Computed values

Task: estimate the r²SCAN+rVV10 result for tetragonal Cs2PoBr4Cl2 (I4/mmm, No. 139).
Answer: principal EFG component Vzz at the Br site 32.1 ×10²¹ V/m², η of the EFG at Br 0.02, magnitude of CQ(Br) 239 MHz, frequency of the uppermost Br NQR line 120 MHz, principal EFG component Vzz at the Cl site 14.2 ×10²¹ V/m² and η of the EFG at Cl 0.00

Q: What does r²SCAN+U shifted to the HSE06 gap give for monoclinic MnB2S4O16 (P21/c, No. 14)?
A: The photon energy hν at the 1 per micron onset of direct absorption is 6.82 eV, the calculated blueshift of the absorption onset from the bandgap is 0.01 eV, the photon energy hν at the 10 per micron onset of direct absorption is 8.64 eV, the α at 589 nm (direct transitions only) is 0.00 per μm and the limiting efficiency of a 0.5-micrometre-thick solar cell based on the direct absorption spectrum is 0.0 %.

Q: What does DFT-r2SCAN give for monoclinic Sr2Cu2S3 (C2/m, No. 12)?
A: The shear modulus is 16.5 GPa, the tensile modulus is 45.5 GPa, the Poisson's ratio is 0.38, the ρ_calc is 4.60 g/cm^3, the bulk modulus −V(∂P/∂V) is 62.0 GPa and the A^U is 51.

Q: What does DFT-r2SCAN give for orthorhombic Sc3Mg2Cu3 (Immm, No. 71)?
A: The absorption cross section per particle volume (C_abs/V) for a small sphere immersed in water, 400 to 700 nm is 27 μm²/μm³ and the absorption cross section per particle volume (C_abs/V) for a small sphere immersed in water, 700 to 1350 nm is 6.1 μm²/μm³.

Task: estimate the DFT-r2SCAN result for orthorhombic Ca3Ni3Ga (Cmcm, No. 63).
Answer: energy width ΔE of the hyperbolic window 0.00 eV and mean imaginary part of the interband dielectric function from 800 to 2500 nm 32

Q: What does DFT-r2SCAN give for tetragonal Nb5Ir4Au (P4/mmm, No. 123)?
A: The imaginary part of the interband dielectric function at 0.5 eV is 88, the imaginary part of the interband dielectric function at 0.75 eV is 48, the imaginary part of the interband dielectric function at 1 eV is 33, the imaginary part of the interband dielectric function at 1.25 eV is 21, the imaginary part of the interband dielectric function at 1.5 eV is 16 and the imaginary part of the interband dielectric function at 2 eV is 24.

Task: estimate the DFT-r2SCAN result for Sr2Ir2AlSi (P4mm).
Answer: DOS at the Fermi level 0.45 per eV per atom

Q: What does DFT-r2SCAN give for Y2GeS5 (P21/c)?
A: The nearest-neighbour Ge–S distance is 2.19 Å and the nearest-neighbour Y–S distance is 2.71 Å.

Task: estimate the DFT-r2SCAN result for orthorhombic La3Pt4Sn4 (Immm, No. 71).
Answer: shear modulus 38.9 GPa, tensile modulus 104 GPa, Poisson's ratio 0.34, ρ_calc 10.9 g/cm^3, bulk modulus −V(∂P/∂V) 105 GPa and A^U 0.38

Task: estimate the DFT-r2SCAN result for rhombohedral Sr2Pt6GaB (R-3m, No. 166).
Answer: Fermi-level DOS including spin-orbit effects 0.37 per eV per atom

Task: estimate the DFT-r2SCAN result for La6CoSn2S14 (P3).
Answer: mh* (ab plane) 5.1 m_0 and hole effective mass along c 3.8 m_0

Q: What does DFT-r2SCAN give for tetragonal Sr2Pt4Zn3Ga (P-4m2, No. 115)?
A: The DOS at the Fermi level is 0.38 per eV per atom.